DFT results

hexagonal NbReS<sub>2</sub>Se<sub>2</sub> (space group P-6m2, #187), -1.5% isotropic strain within the (0001) plane by optB88-vdW → average DOS within approximately ±0.2 eV of the Fermi level 0.799 states/eV per atom, E(ε) − E(0) 6.630 meV per atom, mean in-plane stress (negative in compression) -3.358 GPa
cubic perovskite cadmium titanium oxide by GGA-PBE → average DOS within approximately ±0.2 eV of the Fermi level 0.021 states/eV per atom
trigonal InGaNAs (space group P3m1, #156), +2% uniaxial deformation along [0001] by GGA-PBE → average DOS within approximately ±0.2 eV of the Fermi level 0.118 states/eV per atom
cubic aluminium phosphide (space group Fm-3m, #225), at the lattice parameters of AlAs by r²SCAN → average DOS within approximately ±0.2 eV of the Fermi level 0.355 states/eV per atom, mean carrier speed at the Fermi energy 6.153 10⁵ m/s
MoReS2Se2 (space group P-6m2) by r²SCAN+D3(BJ) → average DOS within approximately ±0.2 eV of the Fermi level 0.381 states/eV per atom
monoclinic Zr<sub>2</sub>CoCu (space group Pm, #6) by GGA-PBE → average DOS within approximately ±0.2 eV of the Fermi level 0.888 states/eV per atom, mean carrier speed at the Fermi energy 2.307 10⁵ m/s
orthorhombic TaTi<sub>3</sub>Si<sub>2</sub>Ge<sub>2</sub> (space group Pmmm, #47) by GGA-PBEsol (remark: doubtful: the average over energy may be far from the value at the Fermi level itself, and can even change the other way) → average DOS within approximately ±0.2 eV of the Fermi level 0.631 states/eV per atom
SrNbO3 (space group Pm-3m), at 10 GPa by GGA-PBE → average DOS within approximately ±0.2 eV of the Fermi level 0.221 states/eV per atom
AlB3Sb4 (space group Imm2) by vdW-DF-cx → average DOS within approximately ±0.2 eV of the Fermi level 0.261 states/eV per atom
W2MoGe3Si3 (space group I4mm), +2% biaxial strain in the (001) plane by r²SCAN (remark: doubtful: the average over energy may be far from the value at the Fermi level itself, and can even change the other way) → average DOS within approximately ±0.2 eV of the Fermi level 0.118 states/eV per atom
orthorhombic AgCuAl<sub>2</sub> (space group Pmmm, #47), at the lattice parameters of AgCuIn<sub>2</sub> by optB86b-vdW → average DOS within approximately ±0.2 eV of the Fermi level 0.360 states/eV per atom, mean carrier speed at the Fermi energy 9.159 10⁵ m/s
rhombohedral WNbC<sub>2</sub> (space group R-3m, #166) by rev-vdW-DF2 → average DOS within approximately ±0.2 eV of the Fermi level 0.427 states/eV per atom, mean carrier speed at the Fermi energy 6.837 10⁵ m/s
trigonal Zr<sub>3</sub>SSe<sub>4</sub>Te (space group P3m1, #156) by LDA → average DOS within approximately ±0.2 eV of the Fermi level 0.159 states/eV per atom
trigonal Mo<sub>7</sub>Ir<sub>3</sub> (space group P3m1, #156) by r²SCAN → average DOS within approximately ±0.2 eV of the Fermi level 0.869 states/eV per atom
tetragonal Ta<sub>2</sub>NbRu<sub>3</sub> (space group P4/mmm, #123) by PW91 → average DOS within approximately ±0.2 eV of the Fermi level 0.758 states/eV per atom
rhombohedral NbNiSi<sub>4</sub> (space group R-3m, #166) by r²SCAN → average DOS within approximately ±0.2 eV of the Fermi level 0.350 states/eV per atom
WTiO4 (space group Cmmm), +1.12% shear strain between [100] and [010] by PBE+U → average DOS within approximately ±0.2 eV of the Fermi level 0.653 states/eV per atom, E(ε) − E(0) 0.199 meV per atom, shearing stress 0.498 GPa
orthorhombic LuFePt (space group Imma, #74), at the lattice parameters of GdFePt by GGA-PBE → average DOS within approximately ±0.2 eV of the Fermi level 0.708 states/eV per atom, spin polarization near the Fermi level -38.81 %, largest atomic spin magnetic moment 2.535 μ_B
trigonal Ge<sub>2</sub>Ti<sub>2</sub>Te<sub>5</sub> (space group P-3m1, #164), +3% uniaxial deformation along [11-20] by rev-vdW-DF2 → average DOS within approximately ±0.2 eV of the Fermi level 0.808 states/eV per atom, E(ε) − E(0) 4.297 meV per atom, σ<sub>uniaxial</sub> (tensile > 0) 1.602 GPa
rhombohedral TiMoCN (space group R3m, #160) by r²SCAN → average DOS within approximately ±0.2 eV of the Fermi level 0.369 states/eV per atom, mean carrier speed at the Fermi energy 5.450 10⁵ m/s
rhombohedral CdGePAs (space group R3m, #160) by r²SCAN → average DOS within approximately ±0.2 eV of the Fermi level 0.317 states/eV per atom
rock-salt AgF (space group Fm-3m), +2.4% uniaxial strain along [001], other dimensions held by LDA (remark: doubtful) → average DOS within approximately ±0.2 eV of the Fermi level 0.239 states/eV per atom
trigonal TaCrMoC<sub>3</sub> (space group P3m1, #156), +2% isotropic strain within the (0001) plane by GGA-PBEsol → average DOS within approximately ±0.2 eV of the Fermi level 0.444 states/eV per atom, spin polarization near the Fermi level -7.64 %, largest atomic spin magnetic moment 1.787 μ_B
hcp scandium by rVV10 → average DOS within approximately ±0.2 eV of the Fermi level 2.038 states/eV per atom, mean carrier speed at the Fermi energy 2.290 10⁵ m/s